Simulation summary

At the GGA-PBE level, Na2MgCd in P63/mmc (+1.5% uniaxial strain along [1-100]) shows a near-Fermi-level density of states (DOS, window half-width ≈ 0.2 eV) of 0.500 states/eV per atom, an energy relative to the unstrained structure of 0.990 meV/atom and a uniaxial normal stress (compression negative) of 0.347 GPa.
According to SCAN, tetragonal NbO6RuSr2 in P4/mmm ((001) biaxial strain, ε = -4.5%) (remark: doubtful) has a near-Fermi-level density of states (DOS, window half-width ≈ 0.2 eV) of 0.142 states/eV per atom, a spin polarization around the Fermi energy of -77.30 % and a max. atomic spin moment m_s of 0.869 μ_B.
According to GGA-PBEsol, orthorhombic PbPd3S4 in Pmmm has a near-Fermi-level density of states (DOS, window half-width ≈ 0.2 eV) of 0.361 states/eV per atom.
At the PBE+D3(BJ) level, trigonal SSe3V2 in P3m1 shows a near-Fermi-level density of states (DOS, window half-width ≈ 0.2 eV) of 0.528 states/eV per atom, a spin polarization around the Fermi energy of -35.43 % and a max. atomic spin moment m_s of 0.789 μ_B.
At the vdW-DF level, tetragonal LiMg in P4/mmm shows a near-Fermi-level density of states (DOS, window half-width ≈ 0.2 eV) of 0.414 states/eV per atom, a mean Fermi velocity ⟨v_F⟩ of 9.162 10⁵ m/s, a Voigt–Reuss–Hill shear modulus of 16.64 GPa, a Hill-averaged Young's modulus of 40.32 GPa, an elastic stiffness coefficient c44 of 31.90 GPa and a polycrystalline Poisson's ratio ν (Hill average) of 0.212.
At the r²SCAN level, monoclinic Co2Ge4NiPd in Pm shows a near-Fermi-level density of states (DOS, window half-width ≈ 0.2 eV) of 0.365 states/eV per atom.
According to GGA-PBEsol, orthorhombic AgMo in Cmmm has a near-Fermi-level density of states (DOS, window half-width ≈ 0.2 eV) of 0.691 states/eV per atom and a mean Fermi velocity ⟨v_F⟩ of 5.630 10⁵ m/s.
According to SCAN, hexagonal Br2InP2V in P-6m2 ((0001) biaxial strain, ε = -1%) has a near-Fermi-level density of states (DOS, window half-width ≈ 0.2 eV) of 0.531 states/eV per atom.
According to GGA-PBE, CrNbO4 in Cmmm has a near-Fermi-level density of states (DOS, window half-width ≈ 0.2 eV) of 0.141 states/eV per atom, a spin polarization around the Fermi energy of 92.28 % and a max. atomic spin moment m_s of 2.951 μ_B.
According to vdW-DF-cx, beta-tin Ge in I4_1/amd has a near-Fermi-level density of states (DOS, window half-width ≈ 0.2 eV) of 0.401 states/eV per atom and a mean Fermi velocity ⟨v_F⟩ of 13.41 10⁵ m/s.
Measurements on unstrained Fe0.5Ni0.5 (alloy, Fm-3m) find an ordered moment of 2.6 μB (for Fe, neutron diffraction and magnetometry). At the GGA-PBEsol level, rhombohedral FeNi in R-3m (in the unit cell of FePd) shows a near-Fermi-level density of states (DOS, window half-width ≈ 0.2 eV) of 1.364 states/eV per atom, a mean Fermi velocity ⟨v_F⟩ of 2.684 10⁵ m/s, a spin polarization around the Fermi energy of -74.06 % and a max. atomic spin moment m_s of 2.914 μ_B.
According to GGA-PBE, trigonal Ag2AlCu in P3m1 (in the unit cell of Ag2CuSn) has a near-Fermi-level density of states (DOS, window half-width ≈ 0.2 eV) of 0.330 states/eV per atom and a mean Fermi velocity ⟨v_F⟩ of 7.605 10⁵ m/s.